First-principles data

monoclinic HfO2 (P21/c), Ba on Hf's site next to interstitial H by PBE0 (remark: the host may rearrange around Ba_Hf–H_i(+1); the host may rearrange around Ba_Hf(0)) -> binding energy (positive if they attract) (Ba_Hf(0) + H_i(+1) → Ba_Hf–H_i(+1)) 0.46 eV
cubic perovskite rubidium nickel trifluoride(100), top layer RbF, then NiF₂, from the bulk band edges by r2SCAN+U -> ionization energy 5.66 eV
La2Zn2SbAsO2 (P4mm), (102) surface, ending in Zn over O and As, from the bulk band edges by HSE06 -> electron affinity 3.15 eV
CaMg₂Bi₂ (P-3m1), Li incorporated on the Ca sublattice, Δμ at the growth limit of lowest defect ΔHf by r2SCAN+rVV10 with HSE06 band edges -> formation energy with Fermi level in mid gap -0.11 eV
C-type yttrium(III) oxide, B incorporated on the Y sublattice, 8a (0, 0, 0) by r2SCAN with HSE06 band edges (remark: further charges may be stable) -> zero phonon line (electron capture at charge +1) 4.28 eV, relaxation energy (electron capture at charge +1) 1.12 eV, mean phonon energy (electron capture at charge +1) 49 meV, lower bound on the Huang Rhys factor (electron capture at charge +1) 22.7, classical barrier to nonradiative capture (electron capture at charge +1) 2.22 eV, emission peak if radiative (electron capture at charge +1) 3.16 eV
potassium perbromate(001) (Pnma), top layer O, then O and K, from the bulk band edges by HSE06 -> electron affinity 3.58 eV
barium trisulfide (P-42₁m), O incorporated on the S sublattice, Wyckoff 4e, fractional coordinates (0.18, 0.68, 0.48), defect formation energy minimized over allowed chemical potentials by r2SCAN+rVV10 with HSE06 band edges (remark: further charges may be stable) -> formation energy with Fermi level at valence band top (charge +1) 0.75 eV, formation energy with Fermi level at valence band top (charge 0) 1.31 eV
monazite-type lanthanum orthoarsenate(001) (P2₁/c), top layer O, then 2 O, from the bulk band edges by HSE06 -> electron affinity 2.40 eV
octalithium plumbate (R-3), Cr incorporated on the Li sublattice, Wyckoff position 18f (0.02, 0.37, 0.88), at the chemical potential limit most favorable to the defect by r2SCAN with HSE06 band edges (remark: further charges may be stable) -> formation energy with Fermi level at valence band top (charge -1) 8.18 eV, formation energy with Fermi level at valence band top (charge -2) 12.15 eV, formation energy with Fermi level at valence band top (charge -3) 16.05 eV
zinc blende boron nitride, Naᵢ diffusion, singly positive by CCSD(T) embedded in RPA+ (remark: this method missed its lab check) -> migration barrier (in all three dimensions) 1.97 eV
Dy3CuGeSe7 (P63), Sb on Ge's site by r2SCAN with HSE06 band edges -> unpaired electrons (charge +1) 0.00, unpaired electrons (charge 0) 1, unpaired electrons (charge -1) 0.00
YIrSi3 (I4mm), (100) surface, ending in YIrSi3 over YIrSi3 by r2SCAN -> surface energy 1.31 J/m²
hexagonal lanthanum(III) oxide (P-3m1), N incorporated on the O sublattice by PBE0 (remark: the host may rearrange around N_O(+5); N_O(+5) may not be converged) -> metastable transition level above valence band (+6/+5) 0.66 eV
ZnAlAsSe (R3m), Si on Al's site, in the growth that favours it most by r2SCAN with HSE06 band edges (remark: further charges may be stable) -> formation energy with Fermi level at valence band top (charge +1) -0.73 eV, formation energy with Fermi level at valence band top (charge -1) 4.12 eV
B20 cobalt monosilicide(111) (P2₁3), top layer half a layer of Si, then Co and, on the other side, top layer half a layer of Si, then 3 Co by r2SCAN -> mean surface energy 2.51 J/m², mean tensile surface stress averaged over directions 1.7 N/m
SmTiO₃Cl(100) (C2/m), top layer O, then TiCl by r2SCAN (remark: 4f levels left out) -> empty surface states below conduction bottom 0.13 eV, tensile surface stress averaged over directions 1.2 N/m
ZrMnSi (Pnma), neutral missing Mn atom, manganese-rich environment by r2SCAN -> unrelaxed formation energy 2.39 eV, change of net moment 4 μB
Ruddlesden-Popper distrontium titanate (I4/mmm), F incorporated on the O sublattice, Wyckoff 4e, fractional coordinates (0, 0, 0.16), defect formation energy minimized over allowed chemical potentials by r2SCAN with HSE06 band edges (remark: Its formation energy is below zero at every Fermi level, so either the crystal takes up this defect in bulk, or a competing phase that would limit it isn't listed) -> formation energy with Fermi level in mid gap -1.93 eV
MgGa₄O₇ (C2/c), missing Ga atom, Wyckoff site 8f, x = 0.12, y = 0.44, z = 0.71 by r2SCAN with HSE06 band edges -> transition level above valence band (+2/+1) 0.98 eV, transition level below conduction band (+2/+1) 3.52 eV, transition level above valence band (+1/0) 1.51 eV, transition level below conduction band (+1/0) 2.99 eV, transition level above valence band (0/-1) 1.63 eV, transition level below conduction band (0/-1) 2.87 eV
WMo₂Se₂S₄(0001) (P3m1), top layer S, then W, S and S and, on the other side, top layer Se, then Mo, Se, S and Mo by r2SCAN+rVV10 -> mean surface energy 0.20 J/m², cleavage energy 24.6 meV/Å², mean tensile surface stress averaged over directions 0.0 N/m
Pt5SnP (P4/mmm), (101) surface, ending in half a plane of Pt over Pt and Pt by r2SCAN -> outer atoms move out from slab middle (Pt) -0.47 Å
ordered CdSnAs₁.₅P₀.₅ (C2) by r2SCAN+rVV10 -> volume 27.2 Å³ per atom
r-BS (R-3m), interstitial H by HSE06 (remark: further charges may be stable) -> transition level above valence band (+1/-1) 1.67 eV, transition level below conduction band (+1/-1) 1.28 eV
Na₂Sb₄O₇ (C2/c), vanadium incorporated on the Sb sublattice, Wyckoff site 8f, x = 0.21, y = 0.43, z = 0.28 by r2SCAN with HSE06 band edges -> unpaired electrons (charge +2) 0.00, unpaired electrons (charge +1) 1, unpaired electrons (charge 0) 2, unpaired electrons (charge -1) 3